DFT results

Compound; Symmetry; Theory; Remark; Enthalpy of formation [eV/atom]
AgScSnZn; Pmmm, no. 47; DFT (PBEsol); -; -0.38
Cl6SiTl2; Fm-3m, no. 225; WC; -; -1.24
N4WZr3; Pmm2, no. 25; HSE06 hybrid DFT; doubtful: it includes the strain energy of another functional's geometry; -1.34
AgRh2Zr; P4/mmm, no. 123; TM; -; -0.50